DFT results

We ran r2SCAN+rVV10 on the band of the antisymmetric N-C stretch of CH3 bonded to N (mixed with the rock of CH3 bonded to N; the 2nd highest in wavenumber of 3 such; one mode per cell) at the reacting site after the step Hf(NMe2)4 → Hf(NMe2)3* + NMe2* on bare (10-10) facet of AlN (computational cell 0.9 nm² in area) (remark: not checked against measurements; the product may have lower forms) and found that its infrared intensity per cell for polarization perpendicular to the surface is 0.4 km/mol.

We ran r2SCAN+rVV10 on the band of the Si-O stretch of OH bonded to Si (4 modes per cell) at the reacting site after the step O-H* + SiMe3(NMe2) → O-SiMe3* + HNMe2 on OH-functionalized Si(111) surface with one group bonded to each top-layer Si (computational cell 1.2 nm² in area) (remark: not checked against measurements; an idealized termination; the product may have lower forms) and found that its infrared intensity per cell for polarization perpendicular to the surface is 85 km/mol.

When the band of the antisymmetric C-H stretch of CH3 bonded to C (4 modes per cell) at the reacting site after the step ZnEt* → Zn* + Et* (earlier: ZnEt2 dissociates at its bond to Et) on bare ruthenium (0001) substrate (computational cell 1.0 nm² in area) is calculated with DFT (PBEsol) (remark: not checked against measurements; the product may have lower forms), the infrared intensity per cell for polarization perpendicular to the surface is 5.5 km/mol.

When the band of the bend of NH bonded to three Ta (the 3rd highest in wavenumber of 3 such; 11 modes per cell) on θ-TaN(0001), with a full layer of NH in the places of the next N (computational cell 0.9 nm² in area) is calculated with DFT (PBEsol) (remark: not checked against measurements; this method's intensities are noisy here, and weak ones by twofold or more; an idealized termination), the infrared intensity per cell for polarization perpendicular to the surface is 0.2 km/mol.